## amorphous gallium-zinc oxide (2:1 Ga:Zn), O atom (bonded to 2 Ga and 1 Zn; 3.66 Å from the defect) at an O vacancy holding one H (charge +1; as H on metal; the missing O was bonded to 3 Ga; nearest metals Ga at 1.6 Å, Ga at 2.7 Å, Ga at 3.2 Å, Ga at 3.4 Å and Zn at 3.4 Å)
LAK on r2SCAN geometries results
remark: such values missed their lab check; a learned potential made the glass; the sign means little, as η is near 1
¹⁷O NMR quadrupolar coupling parameter C_Q: -4.34 MHz

## amorphous gallium-zinc oxide (1:2 Ga:Zn), O atom (bonded to 1 Ga and 3 Zn at 1.85 to 2.23 Å), defect-free, melt-quenched sample 4
LAK on r2SCAN geometries results
remark: such values missed their lab check; a learned potential made the glass
¹⁷O NMR quadrupolar coupling parameter C_Q: -1.75 MHz